We ran LAK on r2SCAN geometries on an O atom (bonded to 1 Ga and 3 Zn; 2.46 Å from the defect) at an O vacancy with one H 4.0 Å away (charge -1; as H on metal; the missing O was bonded to 2 Ga and 2 Zn; the metals nearest to the vacant site are Ga at 1.3 Å, Zn at 1.8 Å, Zn at 2.0 Å, Zn at 3.1 Å and Ga at 3.6 Å) in amorphous In-Ga-Zn oxide (In:Ga:Zn = 1:3:6) (remark: such values missed their lab check; a learned potential made the glass; metals trap two of the electrons, and in HSE06 such forms are almost never as stable as charge +1; includes a lasting rearrangement of the glass) and found that its ¹⁷O quadrupolar coupling constant C_Q is 1.05 MHz.